{"compound": "adsorbate-free Mo(110)", "system": "reaction CoCp(CO)2 → Co(C5H5)(CO)* + CO* (dissociative adsorption), periodic surface cell, 1.12 nm²", "method": "rev-vdW-DF2//r2SCAN+rVV10", "remark": "r2SCAN+rVV10 missed its lab check on barriers", "activation energy from the adsorbed state [eV]": 0.24, "saddle-point energy relative to the separated reactants [eV]": -3.87, "reverse barrier height Eb,rev [eV]": 0.31}